Calculated properties

Q: What does r2SCAN meta-GGA give for B on Al's site next to Mg on Al's site in wurtzite AlN in P63mc (charge -1)?
A: The Bader charge of N (one atom 3.4 Å from the defect's centre) is -2.37 e, the Bader charge of Al (one atom 3.5 Å from the defect's centre) is 2.40 e, the Bader charge of N (one atom 3.5 Å from the defect's centre) is -2.40 e, the Bader charge of Al (mean over 3 atoms 4.0 Å from the defect's centre) is 2.39 e, the Bader charge of Al (one atom 4.1 Å from the defect's centre) is 2.40 e and the Bader charge of Al (one atom 4.2 Å from the defect's centre) is 2.40 e.

Task: estimate the HSE06 hybrid DFT result for C on Si's site near the interface of SiO2 on the polar faces of 4H-SiC (model 3) (1.7 Å into the amorphous SiO2 from interface 1, the Si face, (0001), of 4H-SiC against SiO2, at a site bonded to 4 O) (remark: one site in one model; one charge is only metastable; this method missed its lab check; includes rebonding).
Answer: vertical level above valence band of 4H-SiC (charge -1 to 0) 0.74 eV, relaxation energy after the vertical transition (charge -1 to 0) 3.60 eV and mass-weighted displacement ΔQ between the charge states (0/-1) 14.2 amu^½ Å

Task: estimate the RPBE result for Hf migration along the Ti-terminated Ir(111)/TiN(111) coincidence interface (16:13 heterointerface supercell, azimuthal angle 13.9°, misfit strain of 0.8% and 0.8% accommodated in TiN) (remark: the same calculation in r2SCAN missed its lab check; an idealized interface; metastable, as the host can rebuild around the defect).
Answer: energy of the pair of substitutional Hf and a vacancy on Ir sites above the most stable state of Hf there 0.87 eV

Q: What does ωB97X-D3(BJ) give for the transition state of the gas-phase ligand exchange PtF6 + SiH2Cl2 → PtClF5 + SiH2ClF (triplet path, step 1 of 2)?
A: The magnitude of the imaginary frequency is 145 cm-1, the total Hirshfeld charge on the first reactant's atoms is -0.31 e and the net spin population on the first reactant's atoms is 1.00.

Q: What does DFT (PBEsol) give for the band of the Ru-C stretch of C bonded to three C and Ru (mixed with the antisymmetric Ru-C stretch of CH bonded to two C and Ru; one mode per cell) at the reacting site after the step O-H* + Ru(EtCp)2 → O-Ru(EtCp)* + EtCpH on hydroxylated alpha-Al2O3 (0001) carrying 15.3 × 10¹⁴ bridging OH/cm² (simulation cell of 1.4 nm²) (remark: not checked against measurements; the product may have lower forms; rough, from few k-points)?
A: The infrared intensity (per cell, summed over both in-plane directions) is 21 km/mol.

Q: What does RPBE on rescaled r2SCAN geometries give for an unsupported 0.21-nm-thick nanosheet with (0001) faces, made of VSi2 in P6_222, no. 180 (1 atom thick, at 300 K, current in the [10-10] direction) (remark: not checked against measurements)?
A: The ratio to the bulk's conductivity (at the same constant relaxation time) is 11.2.

Task: estimate the PBEsol ΔSCF on r2SCAN+rVV10 geometries result for a C atom (bonded to 3 H and C; one of 8 alike) of intact adsorbed Ti(OiPr)4 on adsorbate-free cubic-phase TaN(100) with structural distortion (θ = 0.65 nm⁻²) (remark: its lab check passed, but had no case like this; the thin slab distorts; the surface is metastable, as it has a lower form; the slab is probably too thin, so it may be 0.4 eV off; the hole is probably overscreened in this small cell).
Answer: core-level C 1s binding energy (from the Fermi level, calibrated to one measured line) 285.60 eV

Task: estimate the PBE0-D3(BJ)/SMD//B3LYP-D4 result for the hydrolysis of the Ge-Ge bond in Ge(OH)F2-GeH3 (a cluster model of germanium) in aqueous solution (competing direct path, no adduct formed, not the lowest path found, 3 extra explicit waters, pure water) (remark: this method missed its lab check; ωB97M-V's barriers for Ge and SiGe are far above those from measured etch rates).
Answer: Gibbs energy barrier at 25 °C (largest rise from the reactants or any minimum reached first) 170.1 kJ/mol

Task: estimate the HSE06 hybrid DFT result for Bi_S in cubic CdS in F-43m, no. 216 (remark: a further charge may be stable; not checked against measurements).
Answer: lowest stable charge -1 e

Task: estimate the r2SCAN meta-GGA result for Al migration by the vacancy mechanism in Ru2Al3 in I4/mmm (self-diffusion, rich limits set by the pure elements or spontaneous vacancies, ignoring other compounds) (remark: this method missed its lab check; an upper bound; diffusion in real samples may be far faster).
Answer: activation energy of diffusion with equilibrium vacancies (Ru-rich) 2.90 eV and activation energy of diffusion with equilibrium vacancies (Al-rich) 4.18 eV

Q: What does r2SCAN meta-GGA give for vacancy-mediated Ni diffusion in TiRu in Pm-3m, no. 221 (Ti-site substitutional–vacancy pair, vacancy also on the Ti site)?
A: The Bader charge of Ni (at the transition state) is -0.02 e, the magnetic moment of Ni (at the transition state) is 1.10 μB, the relaxation volume (at the transition state) is -4.4 Å³, the shortest Ni-Ru distance (at the transition state) is 2.66 Å and the shortest Ni-Ti distance (at the transition state) is 2.96 Å.

Q: What does RPBE on rescaled r2SCAN geometries give for an unsupported 0.42-nm-thick nanosheet with (110) faces, made of ZrAl3 in I4/mmm, no. 139 (D0₂₃-type film of 3 atomic planes, Al termination on both sides, T = 300 K, I ∥ [1-10]) (remark: not checked against measurements; partly reconstructed from the ideal cut)?
A: The ballistic conductance per width is 2.62 G₀/nm, the ballistic conductance per cross-sectional area is 0.473 ×10¹⁵ S/m², the ratio to the bulk's ballistic conductance per area is 1.12 and the ratio to the bulk's conductivity (at the same constant relaxation time) is 0.853.

Task: estimate the optB88-vdW//rev-vdW-DF2 result for the dissociation of adsorbed CH3CH2I into adsorbed CH2CH2I and H on CH2CHCHCH2-precovered Ru(0001) (2.0 CH2CHCHCH2 per nm²) (A = 1.02 nm²) (remark: the same calculation in rev-vdW-DF2 missed its lab check on clean surfaces' barriers; the saddle is mainly another motion than the bond's breaking; further bonds break past the saddle; the top lies below the separated reactants or products).
Answer: activation barrier from the adsorbed reactant 0.18 eV

Q: What does HSE06-D3(BJ)//r2SCAN+rVV10 give for the reaction O-Ta(NMe2)4* → O-Ta(NMe2)2(NMeCH2)* + HNMe2 (hydrogen transfer between ligands; following O-H* + Ta(NMe2)5 → O-Ta(NMe2)4* + HNMe2; the grafted Ta is bonded to one O of the surface) on α-cristobalite SiO2(101) with 4.9 single silanols per nm² (1.63 nm² cell) (remark: not checked against measurements; a lower path may exist)?
A: The activation barrier is 1.54 eV and the reverse barrier (from the adsorbed products) is 0.81 eV.

Task: estimate the harmonic transition-state theory on RPBE//rev-vdW-DF2 result for dissociation of adsorbed SiHCl3 into SiCl3* and H* on the Ru/Si-terminated (110) surface of CsCl-type RuSi at a Cl precoverage of 7.2 nm⁻² (A = 0.97 nm²) (remark: the layer rearranges into a higher form than its reference, and a lower one may exist; a lower path may have been missed; DFT didn't follow the whole path; may be too fast, as any rise to the separated fragments isn't counted).
Answer: log10 of the reaction probability per collision from the gas (300 °C, if the layer doesn't block it) -25.0

Q: What does LAK on r2SCAN geometries give for a Zn atom (bonded to 5 O; to 4 O without the defect; 3.19 Å from the defect) at interstitial H (charge -1; as a hydroxyl; nearest metals Ga at 2.5 Å, Zn at 2.6 Å, Zn at 2.8 Å, Zn at 2.8 Å and Ga at 3.1 Å) in amorphous gallium zinc oxide with an atomic Ga:Zn ratio of 1:1 (remark: such values missed their lab check; a learned potential made the glass; metals trap two of the electrons; includes a lasting rearrangement of the glass)?
A: The quadrupole coupling C_Q of ⁶⁷Zn is 24.4 MHz.

Task: estimate the r2SCAN meta-GGA result for one F atom replacing one O atom in amorphous In-Ga-Zn oxide (In:Ga:Zn atomic ratio 5:1:6) (O site coordinated by two In (2.03, 2.09 Å) and two Zn (2.05, 2.44 Å) in the pristine host) (remark: a learned potential made the glass; not checked against measurements; one site in one model).
Answer: Fermi level, counted upwards from the conduction band minimum, at which the ion takes two electrons and parts into a neutral O vacancy and a distant ion (charge +1) 0.59 eV

Task: estimate the LAK on r2SCAN+rVV10 geometries result for 2H-MoSe2 (P63/mmc) with Cl on 1% of the Se sites (3.2×10²⁰ cm⁻³) (bulk layered crystal, periodic array of neutral dopants, at the undoped r2SCAN+rVV10 lattice, site symmetry 3m, no spin-orbit coupling) (remark: not checked against measurements; another form is close in energy, and other methods may prefer it; its carriers are neither clearly free nor bound).
Answer: shift of the valence band edge on doping (aligned at the host's cores) -0.012 eV, spectral weight kept by the valence band edge 99 %, share of the valence band edge on Cl 0.1 %, spin splitting of the valence band edge (minority minus majority) 0.017 eV, shift of the conduction band edge on doping (aligned at the host's cores) -0.028 eV and spectral weight kept by the conduction band edge 85 %

Task: estimate the r2SCAN meta-GGA result for an O atom (bonded to 1 In, 1 Ga and 1 Zn; 3.76 Å from the defect) at interstitial H (charge +1; as a hydroxyl; nearest metals Ga at 2.4 Å, Ga at 2.6 Å, In at 2.8 Å, In at 3.1 Å and Zn at 3.3 Å) in low-density non-crystalline InGaZnO4 (mass density 5.24 g/cm³) (remark: such values missed their lab check; a learned potential made the glass; includes a lasting rearrangement of the glass).
Answer: quadrupole coupling C_Q of ¹⁷O 5.54 MHz and field-gradient asymmetry η 0.46

Q: What does TASK give for Ga on Si's site near the interface of amorphous SiO2 on amorphous InGaZnO4 (1.3 Å into the amorphous SiO2 from interface 1, at a site bonded to 4 O) (remark: one site in one model; involves a charge at which the stack's own anions bond to each other; the same calculation in HSE06 missed its lab check)?
A: The effective correlation energy U (charge 0) is 0.16 eV.

Task: estimate the r2SCAN+rVV10 result for wurtzite AlN with Ca on 25% of the cation sites and Sn on 25% of the cation sites (stress-free, one quasi-random Al24Ca12Sn12N48 cell).
Answer: mean Bader charge of Al 2.48 e, mean Bader charge of Ca 1.45 e, mean Bader charge of Sn 1.96 e and mean Bader charge of N -2.09 e

Task: estimate the r2SCAN on r2SCAN+rVV10 geometries result for an S atom (in COS; bonded to C) of reacted COS (inserted into a surface Si-Si bond) on Si(100)-(2×1) with every dimer capped by one OH and one H, the OH groups aligned on one side of the row (θ = 0.85 nm⁻²) (remark: the surface is metastable, as it has a lower form; other products may be lower; less sure, as electrons probably drifted into a level that the hole pulls down).
Answer: Bader charge of S (with the core hole, counting its charge) -0.06 e and adsorbate's gain of Bader electrons with the core hole (which overstates the charge transfer) 0.49

Task: estimate the dielectric-dependent r2SCAN hybrid on r2SCAN geometries result for silicon replacing indium at the phosphorus core of the Lomer edge dislocation in InP in F-43m, no. 216 (Burgers vector 1/2⟨110⟩, line along ⟨110⟩, glide plane (001), core structure: 5/7 ring, one defect per 16.7 Å of line) (remark: the same calculation in r2SCAN missed its lab check in Si; includes the potential of a charged line, which depends on the cell; the crystal between the cell's cores is strongly sheared).
Answer: binding energy to the dislocation (positive if they attract, charge +1) 0.84 eV

Task: estimate the HSE06 hybrid DFT result for Ir_In in bixbyite In2O3 in Ia-3, no. 206 (In site surrounded by 6 O atoms averaging 2.18 Å away, m_tot(q = +2) = 2 μB, m_tot(q = +1) = 1 μB) (remark: such values missed their lab check).
Answer: relaxation energy (charge +2, from the geometry of charge +1) 0.72 eV, Huang Rhys factor (charge +2, from the geometry of charge +1) 16, effective phonon energy (charge +2, along the +2/+1 configuration coordinate) 40 meV, relaxation energy (charge +1, from the geometry of charge +2) 0.81 eV, Huang Rhys factor (charge +1, from the geometry of charge +2) 17 and effective phonon energy (charge +1, along the +2/+1 configuration coordinate) 41 meV

Q: What does LC-ωPBE + transition-state theory with a kT/h prefactor give for a three-coordinated Si dangling-bond site (all three neighbours O) near the interface of SiO2 on a Si(001) substrate, interface model 3 (3.6 Å into the amorphous SiO2 from interface 2, total charge 0, reaction: Si• + H2O → Si-OH + H) (remark: one path at one site in one model; the bonds that change differ from those named; the products have a lower arrangement; not checked against measurements)?
A: The log10 of the zero-point-corrected reverse rate per second (at 125 °C) is -1.1 and the log10 of the zero-point-corrected reverse rate per second (at 400 °C) is 4.8.

Q: What does r2SCAN meta-GGA give for an unsupported 1.28-nm-thick nanosheet with (0001) faces, made of WC in P-6m2, no. 187 (9-atomic-layer slab, W termination on both surfaces, ordered F overlayer adsorbed on the upper one at a coverage of 6.8 atoms/nm², 300 K, current ∥ [11-20]) (remark: not checked against measurements)?
A: The ballistic conductance per width is 5.52 G₀/nm, the ballistic conductance per cross-sectional area is 0.334 ×10¹⁵ S/m², the ratio to the bulk's ballistic conductance per area is 1.26, the ratio to the bulk's conductivity (at the same constant relaxation time) is 1.08 and the ratio to the clean film's ballistic conductance (along the same crystal direction) is 0.848.

Q: What does r2SCAN meta-GGA give for diffusion of the pair of substitutional B and a vacancy on Si sites along the Σ5 (310)[001] symmetric tilt grain boundary in fluorite NiSi2 (remark: not checked against measurements; a lower path may exist)?
A: The migration barrier (along [001]) is 1.87 eV.

Q: What does r2SCAN meta-GGA give for magnesium- and tin-codoped wurtzite GaN, with 16.7% and 16.7% of cation sites occupied, respectively (zero stress, one Ga32Mg8Sn8N48 special quasirandom structure (SQS)) (remark: not checked against measurements)?
A: The static permittivity perpendicular to c (at fixed strain) is 10.26 and the static permittivity along c (at fixed strain) is 11.46.

Q: What does optB88-vdW//rev-vdW-DF2 give for Rh(CH2CHCH2)(CO)2 adsorbed on Rh(111) with an O precoverage of 7.9 nm⁻² (A = 1.01 nm²) (remark: the same calculation in rev-vdW-DF2 missed its lab check on clean surfaces; the layer rearranges into a higher form than its reference, and a lower one may exist; the search may have missed a lower arrangement of the layer)?
A: The adsorption energy (negative if bound) is -2.07 eV and the change in adsorption energy from the clean surface (positive if weaker) is 1.18 eV.

Task: estimate the PBEsol on r2SCAN+rVV10 geometries result for a free-standing (010) film of 5 cation layers cut from monoclinic (P21/c) HfO2 (bare) (remark: not checked against measurements).
Answer: surface energy (mean of both faces) 1.5 J/m2, energy relative to the bulk monoclinic (P21/c) phase 487.2 meV per cation and magnitude of the difference between its faces' vacuum levels 0.00 eV

Task: estimate the LAK on r2SCAN geometries result for an O atom (bonded to 2 In and 1 Zn at 1.94 to 2.10 Å) in amorphous indium zinc oxide with an atomic In:Zn ratio of 2:1 (defect-free, melt-quenched sample 3) (remark: such values missed their lab check; a learned potential made the glass).
Answer: quadrupole coupling C_Q of ¹⁷O 4.74 MHz

Q: What does r2SCAN meta-GGA give for the 16 O atoms (those within 4 Å of the defect) at an O vacancy with one H 2.8 Å away (charge -1; as H on metal; the missing O was bonded to 3 In and 1 Ga; the metals nearest to the vacant site are Ga at 1.4 Å, In at 2.0 Å, In at 2.5 Å, In at 3.6 Å and Ga at 3.9 Å) in amorphous In-Ga-Zn-O (In:Ga:Zn = 3:1:1) (remark: not checked against measurements; a learned potential made the glass; metals trap two of the electrons, and in HSE06 such forms are almost never as stable as charge +1; without the cell's charged background, about 0.2 eV higher per unit of positive charge)?
A: The mean initial-state O 1s binding-energy shift (relative to the same atoms without the defect) is -0.01 eV.